r2SCAN predicts that monoclinic CsInSe$_{2}$ (C2/c, monoclinic) has an average high-frequency dielectric constant of 4.077 and a static refractive index n(0) averaged over directions of 2.019.
PBEsol predicts that monoclinic Cd$_{2}$AsP$_{3}$ (C2, monoclinic) (remark: doubtful) has an average high-frequency dielectric constant of 12.68, a mean phonon thermal conductivity κ$_{ph}$ at a temperature of 300 K of 4.198 W m-1 K-1, an average lattice thermal conductivity of the isotopically pure crystal at 300 K of 4.246 W m-1 K-1 and a static refractive index n(0) averaged over directions of 3.561.
PBEsol predicts that monoclinic K$_{2}$LaBiSe$_{4}$ (P2/m, monoclinic) has an average high-frequency dielectric constant of 6.896 and a static refractive index n(0) averaged over directions of 2.626.
PBEsol gives monoclinic SnPbSi$_{2}$O$_{8}$ (P2/m, monoclinic) (remark: doubtful) an average high-frequency dielectric constant of 4.991 and a static refractive index n(0) averaged over directions of 2.234.
PBEsol gives Cd2Pb2S3Te (R3m) (remark: doubtful) an average high-frequency dielectric constant of 7.650 and a static refractive index n(0) averaged over directions of 2.766.
r2SCAN predicts that monoclinic MgZn$_{3}$Se$_{2}$STe (Pm, monoclinic) has an average high-frequency dielectric constant of 5.958 and a static refractive index n(0) averaged over directions of 2.441.
r2SCAN gives KNa2H2F (Amm2) an average high-frequency dielectric constant of 2.455 and a static refractive index n(0) averaged over directions of 1.567.
PBEsol predicts that MgCdPt2O6 (R3) (remark: doubtful) has an average high-frequency dielectric constant of 11.00 and a static refractive index n(0) averaged over directions of 3.316.
r2SCAN predicts that monoclinic Cd$_{5}$MgS$_{6}$ (C2/m, monoclinic) (remark: doubtful) has an average high-frequency dielectric constant of 7.228 and a static refractive index n(0) averaged over directions of 2.688.
PBEsol predicts that tetragonal TlInSeCl$_{6}$ (I$\bar{4}$, tetragonal) ([001] axis strained uniaxially by -0.8%) has an average high-frequency dielectric constant of 5.151 and a static refractive index n(0) averaged over directions of 2.269.
r2SCAN predicts that orthorhombic Rb$_{3}$TaTe$_{2}$Po$_{2}$ (Fmm2, orthorhombic) has an average high-frequency dielectric constant of 4.728 and a static refractive index n(0) averaged over directions of 2.174.
PBEsol gives trigonal SrAg$_{2}$Te$_{2}$ (P$\bar{3}$m1, trigonal) (remark: doubtful) an average high-frequency dielectric constant of 9.944 and a static refractive index n(0) averaged over directions of 3.153.